Computed values

Calculations on gaseous BCl3(OMe2) (name: trichloro(dimethyl ether)boron) with binary-encounter-Bethe (BEB) theory on G0W0 levels//ωB97X-D3(BJ) (remark: this method missed its lab check) yield a peak total electron-impact ionization cross section of 19.9 Å².

Calculations on gaseous InF2Cl (name: chlorodifluoroindium) with binary-encounter-Bethe (BEB) theory on G0W0 levels//ωB97X-D3(BJ) (remark: this method missed its lab check) yield a peak total electron-impact ionization cross section of 9.20 Å².

Calculations on gaseous InF3(NCMe) (name: (acetonitrile)trifluoroindium) with binary-encounter-Bethe (BEB) theory on Hartree-Fock orbitals with an ωB97M-V threshold (remark: this method missed its lab check; its ionization threshold is unsure) yield a peak total electron-impact ionization cross section of 11.8 Å².

Calculations on gaseous Sc(MeCp) (name: (methylcyclopentadienyl)scandium) with binary-encounter-Bethe (BEB) theory on G0W0 levels//ωB97X-D3(BJ) (remark: not checked against measurements) yield a peak total electron-impact ionization cross section of 20.4 Å² and an electron energy at the peak of the ionization cross section of 66 eV.

Calculations on gaseous RhCp(CO)(NMe3) (name: carbonyl(cyclopentadienyl)(trimethylamine)rhodium) with binary-encounter-Bethe (BEB) theory on G0W0 levels//ωB97X-D3(BJ) (remark: not checked against measurements) yield a peak total electron-impact ionization cross section of 35.5 Å² and an electron energy at the peak of the ionization cross section of 74 eV.

Calculations on gaseous TeF (name: tellurium monofluoride) with binary-encounter-Bethe (BEB) theory on G0W0 levels//ωB97X-D3(BJ) (remark: this method missed its lab check) yield a peak total electron-impact ionization cross section of 6.13 Å².

Calculations on gaseous Te(NMe2) (name: (dimethylamido)tellurium) with binary-encounter-Bethe (BEB) theory on Hartree-Fock orbitals with an ωB97M-V threshold (remark: this method missed its lab check; its ionization threshold is unsure) yield a peak total electron-impact ionization cross section of 13.2 Å².

With binary-encounter-Bethe (BEB) theory on G0W0 levels//ωB97X-D3(BJ), we obtain for gaseous Mo(EtCp)2H2 (name: bis(ethylcyclopentadienyl)dihydridomolybdenum) (remark: not checked against measurements) a peak total electron-impact ionization cross section of 44.8 Å² and an electron energy at the peak of the ionization cross section of 68 eV.

With binary-encounter-Bethe (BEB) theory on G0W0 levels//ωB97X-D3(BJ), we obtain for gaseous MoOI2 (name: diiodooxomolybdenum) (remark: not checked against measurements) a peak total electron-impact ionization cross section of 17.0 Å² and an electron energy at the peak of the ionization cross section of 61 eV.

Calculations on gaseous SiF2I2 (name: difluorodiiodosilane) with binary-encounter-Bethe (BEB) theory on Hartree-Fock orbitals with an ωB97M-V threshold (remark: this method missed its lab check) yield a peak total electron-impact ionization cross section of 13.2 Å².

Calculations on gaseous SbCl2(OMe) (name: dichloro(methoxo)antimony) with binary-encounter-Bethe (BEB) theory on G0W0 levels//ωB97X-D3(BJ) (remark: this method missed its lab check) yield a peak total electron-impact ionization cross section of 15.8 Å².

With binary-encounter-Bethe (BEB) theory on Hartree-Fock orbitals with an ωB97M-V threshold, we obtain for gaseous MgCp(vinyl) (name: (cyclopentadienyl)(vinyl)magnesium) (remark: this method missed its lab check) a peak total electron-impact ionization cross section of 18.4 Å².

With binary-encounter-Bethe (BEB) theory on G0W0 levels//ωB97X-D3(BJ), we obtain for gaseous TeO2Cl2 (name: dichlorodioxotellurium) (remark: this method missed its lab check) a peak total electron-impact ionization cross section of 13.1 Å².

With binary-encounter-Bethe (BEB) theory on Hartree-Fock orbitals with an ωB97M-V threshold, we obtain for gaseous SeCl(NiPr2) (name: chloro(diisopropylamido)selenium) (remark: this method missed its lab check) a peak total electron-impact ionization cross section of 24.5 Å².

With binary-encounter-Bethe (BEB) theory on G0W0 levels//ωB97X-D3(BJ), we obtain for gaseous PbOCl2 (name: dichlorooxolead) (remark: this method missed its lab check; too low, as an outer core shell is left out) a peak total electron-impact ionization cross section of 12.0 Å².

Calculations on gaseous Mg(iPr-amd) (name: (N,N'-diisopropylacetamidinato)magnesium) with binary-encounter-Bethe (BEB) theory on Hartree-Fock orbitals with an ωB97M-V threshold (remark: this method missed its lab check) yield a peak total electron-impact ionization cross section of 27.1 Å².